DFT results

| Compound | Symmetry | Functional | Elastic constant C11 [GPa] | Elastic constant C12 [GPa] | Elastic constant C13 [GPa] | Elastic constant C33 [GPa] | Elastic constant C44 [GPa] | Elastic constant C14 [GPa] |
|---|---|---|---|---|---|---|---|---|
| CaMg₂Zn₂Ga₂ | #166 | r2SCAN meta-GGA | 142 | 31.3 | 18.8 | 84.9 | 36.3 | 3.1 |